Computed values

Formula; Case; Functional; Nearest Mo neighbour distance from the Se solute [Å]; Bader partial charge of the Se impurity atom [e]; Volume of the Voronoi polyhedron around the Se solute [Å^3]
Se segregated at the Σ9 (114)[1-10] symmetric tilt grain boundary in bcc Mo; solute at its minimum-energy site, area per solute 0.84 nm²; r2SCAN; 2.52; -1.07; 14.9